DFT results

## CdTe (P63/mmc)
GGA-PBEsol results
density of states within about 0.2 eV of the Fermi level: 0.248 states/eV per atom
mean Fermi velocity: 4.763 10⁵ m/s

## B1 Ga3 N1 Sb3 (Amm2)
optB86b-vdW results
density of states within about 0.2 eV of the Fermi level: 0.205 states/eV per atom

## Mo3 N5 W2 (P6̄m2)
HSE results
density of states within about 0.2 eV of the Fermi level: 0.460 states/eV per atom

## Hf2Nb5 (R-3m)
optB88-vdW results
density of states within about 0.2 eV of the Fermi level: 1.568 states/eV per atom

## Co2 Ni1 Pd1 (P4mm)
r²SCAN results
density of states within about 0.2 eV of the Fermi level: 0.827 states/eV per atom
mean Fermi velocity: 3.727 10⁵ m/s
spin polarisation near the Fermi level: -64.79 %
shear modulus (Hill average): 91.24 GPa
Young's modulus (Hill average): 238.7 GPa
elastic constant C11: 354.9 GPa

## Bi2 Pd1 (Cmce)
r²SCAN results
density of states within about 0.2 eV of the Fermi level: 0.448 states/eV per atom

## Mn2 Ni1 Sr1 (R3m)
rev-vdW-DF2+SOC results
remark: not the ground state
density of states within about 0.2 eV of the Fermi level: 1.003 states/eV per atom
largest spin moment on one atom: 3.585 μB
largest orbital moment on one atom, in size: 0.039 μB

## Co2C (Pnnm)
HSE results
density of states within about 0.2 eV of the Fermi level: 0.469 states/eV per atom

## Cd3 Se1 Te2 (P3̄m1)
HLE17 results
density of states within about 0.2 eV of the Fermi level: 0.229 states/eV per atom

## In3AlN3Sb (Cm)
r²SCAN results
density of states within about 0.2 eV of the Fermi level: 0.033 states/eV per atom

## TiAl3-type VPt₃
r2SCAN+SOC results
density of states within about 0.2 eV of the Fermi level: 0.781 states/eV per atom
largest spin moment on one atom: 1.287 μB
largest orbital moment on one atom, in size: 0.058 μB
experiment: VPt3 (phase not stated): ordered moment = 1 μB (for V, 1.7 K, atomically ordered)

## Nb1 Rh5 (Cmmm), biaxially strained by +2.4% in the (001) plane
LDA results
density of states within about 0.2 eV of the Fermi level: 0.920 states/eV per atom

## Pd1 Si2 (Fm3̄m), same cell size and shape as NiSi₂
GAM results
density of states within about 0.2 eV of the Fermi level: 0.290 states/eV per atom
mean Fermi velocity: 5.764 10⁵ m/s

## Al2B3As3Sb2 (Imm2), at 16 GPa
mBEEF results
density of states within about 0.2 eV of the Fermi level: 0.170 states/eV per atom

## Zr4AgCu (P4/mmm)
WC results
density of states within about 0.2 eV of the Fermi level: 0.688 states/eV per atom

## Hg4 S1 Se1 Te2 (R3m), same cell size and shape as Cd₄SSeTe₂
HSE results
density of states within about 0.2 eV of the Fermi level: 0.033 states/eV per atom

## Cd1 Pt1 Sc1 (I4mm), same cell size and shape as ScPtAu
rev-vdW-DF2 results
density of states within about 0.2 eV of the Fermi level: 0.329 states/eV per atom
mean Fermi velocity: 5.300 10⁵ m/s

## N4 Ti1 W3 (Pm)
r²SCAN results
density of states within about 0.2 eV of the Fermi level: 0.165 states/eV per atom

## Mo1 Pd1 Zn2 (P4/mmm)
GGA-PBEsol results
density of states within about 0.2 eV of the Fermi level: 0.494 states/eV per atom
mean Fermi velocity: 5.597 10⁵ m/s
shear modulus (Hill average): 61.22 GPa
Young's modulus (Hill average): 165.1 GPa
elastic constant C11: 298.0 GPa
elastic constant C12: 106.6 GPa

## TaNb (Cmmm)
HSE results
density of states within about 0.2 eV of the Fermi level: 1.088 states/eV per atom
mean Fermi velocity: 6.758 10⁵ m/s

## C1 Cu1 Ta1 Ti1 (R3m), same cell size and shape as TiTaAuC
HSE results
density of states within about 0.2 eV of the Fermi level: 0.280 states/eV per atom
mean Fermi velocity: 3.822 10⁵ m/s

## Ni3 P4 Y2 (P4̄m2)
LAK results
density of states within about 0.2 eV of the Fermi level: 0.301 states/eV per atom

## Ir2 Mo1 Ru4 W1 (Amm2)
HSE results
density of states within about 0.2 eV of the Fermi level: 0.369 states/eV per atom

## Cu8 Ga1 (I4/mmm), same cell size and shape as Pd₈Ga
r2SCAN+rVV10 results
remark: doubtful
density of states within about 0.2 eV of the Fermi level: 0.355 states/eV per atom